First-principles data

* amorphous indium-gallium oxide (1:2 In:Ga), O atom (bonded to 2 In and 1 Ga at 1.81 to 2.35 Å), quenched sample no. 7, free of defects: r2SCAN with semicore states (remark: such values missed their lab check; a learned potential made the glass; the sign means little, as η is near 1) quadrupole coupling C_Q of ¹⁷O 4.64 MHz
* Ir(111), with a quarter layer of O in fcc hollows (2×2), surface Ir atom (bonded to 9 Ir, and to Cl of the adsorbate; 1.2 Å below the adsorbate-free surface's top heavy atom; one of 2 alike) beside intact adsorbed WOCl4, coverage 0.98 per nm²: PBEsol ΔSCF on r2SCAN+rVV10 geometries (remark: its lab check passed, but had no case like this; partly dissociated, with a bond stretched by over 18%; at best metastable, as a reacted form is lower; a bond of the surface opens) core-level Ir 4f7/2 binding energy (from the Fermi level, calibrated to one measured line) 60.55 eV, core-level Ir 4f7/2 binding-energy shift (relative to the substrate's own line) -0.26 eV
* the reaction (CH3)3CNH2* → CH3C(CH2)(CH3)NH2* + H* on Mo(110) precovered with 1.7 PhEt per nm², 1.75 nm² cell, PhEt: ethylbenzene: harmonic transition-state theory on RPBE//rev-vdW-DF2 (remark: the layer rearranges into a higher form than its reference, and a lower one may exist; the search may have missed a lower arrangement of the layer; may be too fast, as any rise to the separated fragments isn't counted) log10 of the forward rate constant in s⁻¹ (200 °C) -1.0, log10 of the forward rate constant in s⁻¹ (300 °C) 1.3, log10 of the forward rate constant in s⁻¹ (400 °C) 2.9
* non-polar orthorhombic (Pbcn) HfO2 with Y on 6.25% of the cation sites and Nb on 6.25% of the cation sites, clamped to the polar phase's (001) plane at 0% biaxial strain, in its own lowest orientation, one quasi-random Hf28Y2Nb2O64 cell: r2SCAN+rVV10 volume per cation site 37.04 Å³, mean in-plane stress (positive if tensile) 4.8 GPa